[r2SCAN+rVV10] RP-phase Sr3Ti2O7 with 2 Hf_Ti per 2 f.u., lowest arrangement found, stress-free, space group Cc (remark: not checked against measurements): fraction of O character at the top of the valence band = 0.97, titanium character of the conduction-band-edge states = 0.92, oxygen character of the conduction-band-edge states = 0.05
[r2SCAN+rVV10] perovskite BaTiO3 with 1 Ba vacancy and 1 O vacancy in 8 formula units, lowest arrangement found, stress-free, space group Cm (remark: not checked against measurements): fraction of O character at the top of the valence band = 0.99, titanium character of the conduction-band-edge states = 0.91, oxygen character of the conduction-band-edge states = 0.07
[r2SCAN+rVV10] Zr-substituted rutile TiO2 (1 Zr_Ti per 8-f.u. cell), film of Cm symmetry, (110) orientation, epitaxially clamped to SnO2 (remark: not checked against measurements; functionals give different space groups; for one orientation of the dopants): fraction of O character at the top of the valence band = 1, titanium character of the conduction-band-edge states = 0.92, oxygen character of the conduction-band-edge states = 0.06
[r2SCAN+rVV10] rutile cell of 16 TiO2 formula units with 2 Ti replaced with Al and 1 O atom removed, lowest arrangement found, (101) film strained 50% of the way to the lattice of RuO2, space group P1 (remark: not checked against measurements; the rutile cell can't hold a distortion that may lower it; for one orientation of the dopants): fraction of O character at the top of the valence band = 0.98, titanium character of the conduction-band-edge states = 0.95, oxygen character of the conduction-band-edge states = 0.05
[r2SCAN+rVV10] Sn-substituted rutile TiO2 (5 Sn_Ti per 8-f.u. cell), one quasi-random cell, stress-free, space group Imm2 (remark: not checked against measurements): fraction of O character at the top of the valence band = 1, titanium character of the conduction-band-edge states = 0.86, oxygen character of the conduction-band-edge states = 0.08, tin character of the conduction-band-edge states = 0.07
[r2SCAN+rVV10] RP-phase Sr2TiO4 with 2 Hf_Ti per 4 f.u., most stable configuration found, cell and ions fully relaxed, P21/c symmetry (remark: not checked against measurements): fraction of O character at the top of the valence band = 0.97, titanium character of the conduction-band-edge states = 0.74, hafnium character of the conduction-band-edge states = 0.18, strontium character of the conduction-band-edge states = 0.05
[r2SCAN+rVV10] perovskite SrTiO3 with 2 interstitial H and 1 Sr vacancy in 8 formula units, lowest arrangement found, stress-free, space group Pm (remark: not checked against measurements): fraction of O character at the top of the valence band = 0.98, titanium character of the conduction-band-edge states = 0.94
[r2SCAN+rVV10] 8-formula-unit perovskite CaTiO3 cell containing 2 Sc in place of Ti and 1 vacant O site, lowest-energy configuration found, zero stress, space group P1 (remark: not checked against measurements): fraction of O character at the top of the valence band = 0.95, titanium character of the conduction-band-edge states = 0.83, oxygen character of the conduction-band-edge states = 0.09, scandium character of the conduction-band-edge states = 0.05
[r2SCAN+rVV10] rutile-based superlattice of TiO2 and SiO2 layered parallel to the (001) plane, 3 and 1 cation planes in turn, stress-free, space group Amm2 (remark: not checked against measurements): fraction of O character at the top of the valence band = 0.99, titanium character of the conduction-band-edge states = 0.87, oxygen character of the conduction-band-edge states = 0.10
[r2SCAN+rVV10] perovskite SrHfO3 with 1 Si for Hf in 8 formula units, stress-free, space group R-3 (remark: not checked against measurements): fraction of O character at the top of the valence band = 0.97, hafnium character of the conduction-band-edge states = 0.79, strontium character of the conduction-band-edge states = 0.14, oxygen character of the conduction-band-edge states = 0.07
[r2SCAN+rVV10] rutile TiO2 with 2 Al for Ti and 1 O vacancy in 8 formula units, lowest arrangement found, (101) film clamped to the lattice of IrO2, space group P1 (remark: not checked against measurements): fraction of O character at the top of the valence band = 0.98, titanium character of the conduction-band-edge states = 0.89, oxygen character of the conduction-band-edge states = 0.09
[r2SCAN+rVV10] 8-formula-unit perovskite BaTiO3 cell containing 1 Y and 1 Ta in place of Ti atoms, stress-free Cm structure, most stable atomic arrangement found (remark: not checked against measurements): fraction of O character at the top of the valence band = 0.99, titanium character of the conduction-band-edge states = 0.77, tantalum character of the conduction-band-edge states = 0.14, oxygen character of the conduction-band-edge states = 0.08